Simulation summary

Calculations on Ga5In in Cmmm with r²SCAN yield a stiffness matrix element C44 of 15.7 GPa, a stiffness matrix element C55 of 1.7 GPa and a stiffness matrix element C66 of -0.5 GPa.
With r²SCAN, we obtain for Cu2Ga7La3 in R-3m a bulk modulus B_0 of 82 GPa.
With r²SCAN, we obtain for Mg9In2Bi in P4/mmm a mean atomic volume of 23 Å³/atom.
With r2SCAN+rVV10, we obtain for C4H8CdCl2N8 in P2_1/c a Cd-site V_zz of -5.56 ×10²¹ V/m², an asymmetry parameter η of the Cd EFG tensor of 0.20, a Cl-site V_zz of -6.38 ×10²¹ V/m², an asymmetry parameter η of the Cl EFG tensor of 0.29, a Cl quadrupolar coupling constant C_Q (absolute value) of 12.6 MHz and a highest-frequency Cl NQR line of 6.39 MHz.
With r²SCAN, we obtain for C2Hf4Sb in Cmcm a mean atomic volume of 17 Å³/atom.
With r2SCAN+rVV10, we obtain for C16H13BrO in P-1 a number of 4p electrons per bromine atom in filled states of 5.0 and a DOS-weighted average of E − E_VBM over occupied Br 4p states of -2.37 eV.
Calculations on F8Fe3Fr2 in C2/m with r2SCAN+U shifted to the HSE06 gap yield an energy at which direct absorption first reaches 1 per micrometre of 4.23 eV, a calculated absorption onset energy minus bandgap of 1.33 eV, an energy at which direct absorption first reaches 10 per micrometre of 7.39 eV, an α_direct at λ = 589 nm of 0.00 per μm and a theoretical maximum power conversion efficiency of a 0.5 μm thick solar cell from direct absorption of 0.0 %.
Calculations on C9H6FNO2 in P21/c with r2SCAN+rVV10 yield an energy above the convex hull of 229 meV atom⁻¹, a cohesive energy E_c of 5.35 eV/atom and a D_calc of 1.65 g cm⁻³.